| compound | space group | theory | remark | enthalpy of formation [eV per atom] | experiment |
|---|---|---|---|---|---|
| Au2CuAlTe4 | #39 | r2SCAN | - | -0.20 | - |
| TiNb3Co7Pt | R3m | PBEsol | - | -0.27 | - |
| Ni9In2GaN3 | #164 | PET-OMat-S (machine-learned potential) | - | -0.12 | - |
| V4C2SnGe | #187 | SCAN+rVV10 | doubtful: it includes the strain energy of another functional's geometry | -0.50 | - |
| C26H20N2O4Se4 | #15 | rVV10 | - | -0.14 | - |
| YNiAl4Ge2 | R-3m | mBEEF | doubtful: it includes the strain energy of another functional's geometry | -0.54 | - |
| Ba2RhAu | R3m | PET-OMat-S (machine-learned potential) | - | -0.37 | - |
| HfV2C | #63 | MACE-MPA-0 (machine-learned potential) | - | -0.32 | - |
| AuPd2CuSn2 | #156 | r2SCAN | - | -0.22 | - |
| BaIn | #2 | rMS-RPBEl | doubtful: it includes the strain energy of another functional's geometry | -0.44 | - |
| Au3InBi | #156 | WC | doubtful: it includes the strain energy of another functional's geometry | -0.05 | - |
| Zr2Rh4FeNi | #65 | PBEsol | - | -0.57 | - |
| Ca2Ni4AgSn3 | #115 | HSE06 | - | -0.31 | - |
| Ti2BiAs | #166 | PBEsol | - | -0.55 | - |
| Ir4Cu3Al | #139 | OFR2 | - | -0.04 | - |
| ZnSnSe3 | #148 | MACE-MPA-0 (machine-learned potential) | - | -0.40 | - |
| Ca3Hf2Se7 | #139 | r2SCAN | - | -1.63 | - |
| KLiWO4 | #82 | PBEsol | - | -2.20 | - |
| CrMo2Si2C5 | #156 | LDA | - | 0.32 | - |
| NiAg3O6 | #65 | HSE06 | doubtful: it includes the strain energy of another functional's geometry | 0.22 | - |
| TiRu6Ge6 | #191 | PET-OMat-S (machine-learned potential) | - | -0.13 | - |
| Pd6NiAl2 | #69 | PBEsol | - | -0.57 | - |
| Hf4MoSi3C8 | P3m1 | WC | doubtful: it includes the strain energy of another functional's geometry | 0.05 | - |
| Ca2TeF2 | #164 | PBEsol | - | -2.93 | - |
| MoFeIrSn | #160 | PET-OMat-S (machine-learned potential) | - | 0.12 | - |
| Ti2Mn2Co2AlGe | #115 | r2SCAN | doubtful | -0.33 | - |
| Ta2AlWN2 | P21/m | PBEsol | - | -0.76 | - |
| TiSeTe | P3m1 | optB88-vdW | - | -1.02 | - |
| Ti4CN | #65 | HSE06 | doubtful: it includes the strain energy of another functional's geometry | -1.12 | - |
| Ta2Pt2S6TeSe | #8 | r2SCAN | - | -0.67 | - |
| RbCN | #160 | HSE06 | - | -0.27 | RbCN (Fm-3m): formation enthalpy -117 kJ/mol (298.15 K) |
| Y4Ag4Se3STe4 | #6 | r2SCAN | - | -1.28 | - |